Simulation summary

At the r²SCAN+rVV10 level, C12H24MnN6O8 in P-1, no. 2 shows a mean Bader charge on nitrogen atoms of -1.33 e, a mean Bader charge on hydrogen atoms of 0.33 e, a mean Bader charge on manganese atoms of 1.56 e, a mean Bader charge on carbon atoms of 0.74 e and a mean Bader charge on oxygen atoms of -1.29 e.

According to r²SCAN+rVV10, Br2 Ge1 Lu2 in R-3m, no. 166 has a mean Bader charge on lutetium atoms of 1.78 e, a mean Bader charge on germanium atoms of -2.06 e and a mean Bader charge on bromine atoms of -0.75 e.

According to DFT (r2SCAN), Li4 O6 Pb1 Sn1 in C2, no. 5 has a mean Bader charge on lithium atoms of 0.91 e, a mean Bader charge on lead atoms of 2.06 e, a mean Bader charge on tin atoms of 2.48 e and a mean Bader charge on oxygen atoms of -1.36 e.

At the r²SCAN+rVV10 level, NH4Li(NH3)4PNH2S3·NH3 in P-1, no. 2 shows a mean Bader charge on lithium atoms of 0.89 e, a mean Bader charge on phosphorus atoms of 2.14 e, a mean Bader charge on nitrogen atoms of -1.25 e, a mean Bader charge on hydrogen atoms of 0.41 e and a mean Bader charge on sulfur atoms of -0.98 e.

At the r²SCAN+U level, B1 F5 Mn1 in C2/c, no. 15 shows a mean Bader charge on manganese atoms of 1.69 e, a mean Bader charge on boron atoms of 2.52 e and a mean Bader charge on fluorine atoms of -0.84 e.

At the DFT (r2SCAN) level, Al5 Cu1 Ni1 Sr1 in Imm2, no. 44 shows a mean Bader charge on strontium atoms of 1.33 e, a mean Bader charge on nickel atoms of -3.50 e, a mean Bader charge on copper atoms of -2.90 e and a mean Bader charge on aluminum atoms of 1.01 e.

At the DFT (r2SCAN) level, Cu4 Ga3 La2 Zn1 in P-4m2, no. 115 shows a mean Bader charge on lanthanum atoms of 1.53 e, a mean Bader charge on copper atoms of -0.52 e, a mean Bader charge on zinc atoms of -0.10 e and a mean Bader charge on gallium atoms of -0.29 e.

At the r²SCAN+rVV10 level, Ag2 Cl8 Na1 Pt1 in P2/m, no. 10 shows a mean Bader charge on sodium atoms of 0.88 e, a mean Bader charge on silver atoms of 0.72 e, a mean Bader charge on platinum atoms of 1.07 e and a mean Bader charge on chlorine atoms of -0.42 e.

According to DFT (r2SCAN), Ca1 Ga1 Ir1 Sn1 in Cmc21, no. 36 has a mean Bader charge on calcium atoms of 1.39 e, a mean Bader charge on iridium atoms of -1.61 e, a mean Bader charge on gallium atoms of 0.16 e and a mean Bader charge on tin atoms of 0.06 e.

According to DFT (r2SCAN), chopinite Mg3(PO4)2 in P21/c has a mean Bader charge on magnesium atoms of 1.78 e, a mean Bader charge on phosphorus atoms of 3.87 e and a mean Bader charge on oxygen atoms of -1.63 e.

According to DFT (r2SCAN), F4 Li1 Ru1 in P21/c, no. 14 has a mean Bader charge on lithium atoms of 0.92 e, a mean Bader charge on ruthenium atoms of 1.82 e and a mean Bader charge on fluorine atoms of -0.69 e.

According to DFT (r2SCAN), Hf5FeCo4 in P4/mmm has a mean Bader charge on hafnium atoms of 1.36 e, a mean Bader charge on iron atoms of -1.34 e and a mean Bader charge on cobalt atoms of -1.36 e.

According to DFT (r2SCAN), SrMgSn(PO4)2 in P-1 has a mean Bader charge on strontium atoms of 1.72 e, a mean Bader charge on magnesium atoms of 1.77 e, a mean Bader charge on tin atoms of 1.45 e, a mean Bader charge on phosphorus atoms of 3.87 e and a mean Bader charge on oxygen atoms of -1.59 e.

According to DFT (r2SCAN), In5Sn6 in C2/m has a mean Bader charge on indium atoms of 0.14 e and a mean Bader charge on tin atoms of -0.12 e.

At the r²SCAN+rVV10 level, C18H15BrF3NO in P1 shows a mean Bader charge on carbon atoms of 0.18 e, a mean Bader charge on hydrogen atoms of 0.10 e, a mean Bader charge on oxygen atoms of -1.26 e, a mean Bader charge on nitrogen atoms of -1.35 e, a mean Bader charge on bromine atoms of -0.10 e and a mean Bader charge on fluorine atoms of -0.68 e.

At the r²SCAN+rVV10 level, Cs2 I8 Th1 in C2/m, no. 12 shows a mean Bader charge on cesium atoms of 0.84 e, a mean Bader charge on thorium atoms of 2.26 e and a mean Bader charge on iodine atoms of -0.49 e.

At the DFT (r2SCAN) level, Gd4 O4 Se3 in Amm2, no. 38 shows a mean Bader charge on gadolinium atoms of 2.07 e, a mean Bader charge on oxygen atoms of -1.38 e and a mean Bader charge on selenium atoms of -0.92 e.

According to r²SCAN+rVV10, C6H9NO7S in P-1, no. 2 has a mean Bader charge on carbon atoms of 0.03 e, a mean Bader charge on hydrogen atoms of 0.42 e, a mean Bader charge on oxygen atoms of -1.10 e, a mean Bader charge on nitrogen atoms of 0.38 e and a mean Bader charge on sulfur atoms of 3.40 e.

According to r²SCAN+rVV10, Ac2 Na1 S6 U1 in R3, no. 146 has a mean Bader charge on sodium atoms of 0.85 e, a mean Bader charge on actinium atoms of 2.13 e, a mean Bader charge on uranium atoms of 2.18 e and a mean Bader charge on sulfur atoms of -1.21 e.

According to r²SCAN+U, RbLi2CeBr6 in R-3 has a mean Bader charge on rubidium atoms of 0.88 e, a mean Bader charge on lithium atoms of 0.92 e, a mean Bader charge on cerium atoms of 2.00 e and a mean Bader charge on bromine atoms of -0.79 e.

According to DFT (r2SCAN), ordered Hf1.5Ti1.5In in Immm, no. 71 has a mean Bader charge on hafnium atoms of 0.02 e, a mean Bader charge on titanium atoms of 0.55 e and a mean Bader charge on indium atoms of -0.85 e.

According to r²SCAN+rVV10, C13H8BrNO3S in P-1, no. 2 has a mean Bader charge on carbon atoms of 0.05 e, a mean Bader charge on hydrogen atoms of 0.11 e, a mean Bader charge on oxygen atoms of -0.73 e, a mean Bader charge on nitrogen atoms of 0.35 e, a mean Bader charge on sulfur atoms of 0.32 e and a mean Bader charge on bromine atoms of -0.01 e.

At the r²SCAN+rVV10 level, (NH4)2Nd2(CO3)(C2O4)3·2H2O in P-1, no. 2 shows a mean Bader charge on nitrogen atoms of -1.18 e, a mean Bader charge on hydrogen atoms of 0.55 e, a mean Bader charge on neodymium atoms of 2.33 e, a mean Bader charge on carbon atoms of 1.84 e and a mean Bader charge on oxygen atoms of -1.28 e.

At the DFT (r2SCAN) level, As3 S1 Sc4 in Cmmm, no. 65 shows a mean Bader charge on scandium atoms of 1.68 e, a mean Bader charge on arsenic atoms of -1.73 e and a mean Bader charge on sulfur atoms of -1.50 e.

At the r²SCAN+U+rVV10 level, Rb2KCrI6 in R-3 shows a mean Bader charge on rubidium atoms of 0.85 e, a mean Bader charge on potassium atoms of 0.81 e, a mean Bader charge on chromium atoms of 1.29 e and a mean Bader charge on iodine atoms of -0.63 e.

According to r²SCAN+rVV10, Ba2PbPuS5 in Cmc21 has a mean Bader charge on barium atoms of 1.49 e, a mean Bader charge on lead atoms of 0.98 e, a mean Bader charge on plutonium atoms of 1.90 e and a mean Bader charge on sulfur atoms of -1.17 e.

At the DFT (r2SCAN) level, O3 Si1 Zn1 in Pbca, no. 61 shows a mean Bader charge on zinc atoms of 1.39 e, a mean Bader charge on silicon atoms of 3.33 e and a mean Bader charge on oxygen atoms of -1.58 e.

At the DFT (r2SCAN) level, Ba2 Ge2 In1 in P4/mbm, no. 127 shows a mean Bader charge on barium atoms of 1.15 e, a mean Bader charge on indium atoms of -0.34 e and a mean Bader charge on germanium atoms of -0.98 e.

According to DFT (r2SCAN), Ca2MnRh3As4 in P-4m2 has a mean Bader charge on calcium atoms of 1.43 e, a mean Bader charge on manganese atoms of 0.76 e, a mean Bader charge on rhodium atoms of -0.57 e and a mean Bader charge on arsenic atoms of -0.48 e.

At the DFT (r2SCAN) level, Ba8CaAu4 in C2/m shows a mean Bader charge on barium atoms of 0.97 e, a mean Bader charge on calcium atoms of -1.00 e and a mean Bader charge on gold atoms of -1.68 e.

According to DFT (r2SCAN), Ir4Zn2InSn in P4/mmm has a mean Bader charge on iridium atoms of -0.84 e, a mean Bader charge on zinc atoms of 0.65 e, a mean Bader charge on indium atoms of 0.95 e and a mean Bader charge on tin atoms of 1.10 e.

According to r²SCAN+rVV10, Na2SrThTe4 in P2/m has a mean Bader charge on sodium atoms of 0.86 e, a mean Bader charge on strontium atoms of 1.46 e, a mean Bader charge on thorium atoms of 2.08 e and a mean Bader charge on tellurium atoms of -1.31 e.